SiCl3OCH(CH3)2 on the silicon-terminated (021) surface of C49-phase TiSi2 (lattice parameters a < c < b) by rev-vdW-DF2 (remark: this method missed its lab check on binding energies) => free energy of adsorption with harmonic vibrational contributions at 200 °C and 10 Pa 0.76 eV, free energy of adsorption with harmonic vibrational contributions at 300 °C and 10 Pa 1.02 eV, free energy of adsorption with harmonic vibrational contributions at 400 °C and 10 Pa 1.28 eV
MoOI/Mo(321) by rev-vdW-DF2 (remark: this method missed its lab check on binding energies) => free energy of adsorption with harmonic vibrational contributions at 200 °C and 10 Pa -6.07 eV, free energy of adsorption with harmonic vibrational contributions at 300 °C and 10 Pa -5.77 eV, free energy of adsorption with harmonic vibrational contributions at 400 °C and 10 Pa -5.48 eV